Task: estimate the DFT-r2SCAN result for Y4RuIn3 in P4/mmm.
Answer: energy above hull (E_hull) 15 meV/atom, atomization energy per atom 4.32 eV atom⁻¹ and D_calc 6.73 g/cm3

Q: What does DFT-HSE06 give for triclinic C₇H₆AgF₃N₂O₂ in P-1?
A: The calculated band gap E_g is 4.08 eV.

Task: estimate the DFT-r2SCAN result for orthorhombic Ga₂AlN₃ in Imm2.
Answer: hole effective mass along the a axis 0.59 m₀, effective mass of holes in the c direction 1.2 m₀ and hole effective mass along b 2.3 m₀

Task: estimate the r²SCAN+rVV10 result for monoclinic CsScPuBr₆ in C2.
Answer: CBM effective mass 13.00 m₀

Task: estimate the DFT-r2SCAN result for orthorhombic SrCu₂SiSe₄ in I222.
Answer: m_e*[001] 0.32 m₀, electron effective mass along [100] 0.40 m₀ and electron effective mass along [010] 0.53 m₀

Q: What does DFT-r2SCAN give for Pd2GaAl8 in C2/m?
A: The D(E_F) is 0.22 per eV per atom.

Task: estimate the DFT-r2SCAN result for orthorhombic Co₂Ni in Immm.
Answer: J_s 1.59 T and spin polarization at the Fermi level -75 %

Task: estimate the r²SCAN+rVV10 result for triclinic C₉H₁₉NO₇ in P1.
Answer: elastic tensor component C44 8.6 GPa, elastic tensor component C55 8.9 GPa, elastic tensor component C66 10.8 GPa, elastic tensor component C14 -2.4 GPa, elastic tensor component C15 -3.2 GPa and elastic tensor component C16 2.3 GPa